DFT results

formula, space group, system, theory, remark, surface energy per unit area [J m-2]
InBiO₂(101̄0) surface, P6₃/mmc, slab thickness = 11.6 Å, HISS, doubtful: it includes the strain energy of another functional's geometry, 0.6
Li₂S(010) surface, Pnma, slab thickness = 3.8 Å, rVV10, doubtful: it includes the strain energy of another functional's geometry, 0.6
ThPtIn, P-62m, "(10-10) surface, 6.5 Å film", PET-OMat-S (machine-learned potential), -, 1.2
Li₃UO₄(100) surface, I4/mmm, slab thickness = 11.1 Å, MACE-MPA-0 (machine-learned potential), -, 0.5
Ni5Si, Cmmm, "(010) surface, 20.4 Å film", r2SCAN, doubtful, 2.6
MoCr4, I4/m, "(100) surface, 12.9 Å film", PBEsol, -, 3.5
MoIrAl(100) surface, Imma, slab thickness = 13.7 Å, PBEsol, -, 2.0
Nb₄B₂SnS(112̄0) surface, P6̄m2, slab thickness = 8.2 Å, MS-B86bl, doubtful: it includes the strain energy of another functional's geometry, 2.5
Zr₂WVC₄(112̄0) surface, R3m, slab thickness = 7.9 Å, r2SCAN, -, 2.8
Mn₂Fe₄Ni(112̄0) surface, R3̄m, slab thickness = 6.0 Å, PBEsol, doubtful, 3.1
Ti₂MoCu(110) surface, Fm3̄m, slab thickness = 6.5 Å, rev-vdW-DF2, doubtful: it includes the strain energy of another functional's geometry, 2.3
MgScZnIn, F-43m, "(110) surface, 7.2 Å film", HISS, doubtful: it includes the strain energy of another functional's geometry, 1.0
Pt5AgZn6, Cmmm, "(010) surface, 6.0 Å film", PET-OMAD-S (machine-learned potential), -, 1.6
Sc₅Ni₄Zn(110) surface, P4/mmm, slab thickness = 8.9 Å, r2SCAN, -, 1.4
Y₃CuO(100) surface, Cmcm, slab thickness = 7.1 Å, MACE-MPA-0 (machine-learned potential), -, 1.0
NiCuZnAl(110) surface, P4mm, slab thickness = 8.2 Å, r²SCAN+rVV10, -, 1.8
FeCoGaSi(110) surface, F4̄3m, slab thickness = 7.9 Å, HSE06, doubtful: it includes the strain energy of another functional's geometry, 1.8
CaSc₄Pd₅(110) surface, P4/mmm, slab thickness = 7.0 Å, LDA, doubtful: it includes the strain energy of another functional's geometry, 1.4
RhPt₅(100) surface, Cmmm, slab thickness = 5.8 Å, HSE12, doubtful: it includes the strain energy of another functional's geometry, 2.1
Ta₂RuNiSi₂(112̄0) surface, R3m, slab thickness = 10.2 Å, HISS, doubtful: it includes the strain energy of another functional's geometry, 2.8
NiAs-type NiPo(101̄0) surface, -, slab thickness = 14.4 Å, LDA, doubtful: it includes the strain energy of another functional's geometry, 0.8
BaSrPtSi(112̄0) surface, R3m, slab thickness = 8.5 Å, HSE06, doubtful: it includes the strain energy of another functional's geometry, 0.6
Na3ScBr6, P-31c, "(0001) surface, 12.9 Å film", PBEsol, -, 0.1
Pd₅Se(010) surface, C2/m, slab thickness = 10.8 Å, r²SCAN+D3(BJ), -, 1.5